DFT results

orthorhombic TaTl₂CsO₄ (space group No. 44)
functional: DFT-r2SCAN
number of 5p electrons per cesium atom in filled states: 5.9
mean energy of the filled cesium 5p states measured from the valence band edge: -7.21 eV
number of 6s electrons per thallium atom in filled states: 1.8
mean energy of the filled thallium 6s states measured from the valence band edge: -3.02 eV
number of 6p electrons per thallium atom in filled states: 0.7
mean energy of the filled thallium 6p states measured from the valence band edge: -2.11 eV

rhombohedral Sc₈C₄N (space group No. 166)
functional: DFT-r2SCAN
number of 3d electrons per scandium atom in filled states: 1.7
DOS-weighted average of E − EF over occupied Sc 3d states: -2.07 eV
number of 2p electrons per carbon atom in filled states: 3.5
DOS-weighted average of E − EF over occupied C 2p states: -2.11 eV
number of 2p electrons per nitrogen atom in filled states: 4.3
DOS-weighted average of E − EF over occupied N 2p states: -3.12 eV